crystal  space group  case  theory  remark  result
MgO  Fm-3m  scandium-scandium pair (ScMg–ScMg), in its lowest form at each charge  r2SCAN  the pair may not be bound; not checked against measurements  charge-state transition level (+/2+) referenced to the VBM 4.24 eV; linear pressure coefficient of ε(+2/+1) − E_VBM -6 meV/GPa; shift per unit pressure of the (+2/+1) trap depth measured from the conduction band edge, EC − ET 68 meV/GPa
oxidative attack of H2O2 on the Zn–Se bond of the Zn(OH)(H2O)2–SeH cluster model of ZnSe in water  -  3 further explicit waters, etchant at 1 mol/L, multistep oxidation  ωB97M-V/C-PCM//B3LYP-D4  this method missed its lab check; includes the metal's uptake of water; the metal may hold too few waters  Gibbs free energy of the reactant complex relative to the separated reactants at 25 °C -19.0 kJ mol⁻¹; relative Gibbs energy of TS1 (Zn-O formation, 25 °C, separated reactants taken as zero) 28.8 kJ mol⁻¹; ΔG of the intermediate vs. separated reactants (bond intact, new ligand other than H2O on the metal, 25 °C) -17.4 kJ mol⁻¹; relative free energy of the product complex (PC) at 25 °C, with the sum of the isolated reactants set to zero -166.7 kJ mol⁻¹
α-cristobalite SiO2(101) with 4.9 single silanols per nm²  -  C atom (in C9H22N3, which has no bond to the surface; bonded to 3 H and N; one of 2 alike) of reacted N,N'-diisopropyl-N'',N''-dimethylguanidine (turned into C9H22N3 (with H from the slab, with no bond to the surface)), coverage 0.61 per nm²  HSE06 ΔSCF on r2SCAN+rVV10 geometries  not checked against measurements; other products may be lower  core-level C 1s binding-energy shift (relative to C bonded to 3 H and N in gaseous Hguan, a mean over 2 such atoms) 0.58 eV
reaction Ru(acac)2(CO)2* → Ru(acac)2(CO)* + CO* on Ru(10-15) precovered with 4.1 CH3 per nm²  -  1.69 nm² cell, acac: acetylacetonate  harmonic transition-state theory on r2SCAN+rVV10//rev-vdW-DF2  the same calculation in rev-vdW-DF2 missed its lab check on clean surfaces' barriers; any barrier to entering the layer is left out; may be too fast, as any rise to the separated fragments isn't counted  log10 of the reactive sticking probability at 300 °C, assuming no blocking by the layer 0.0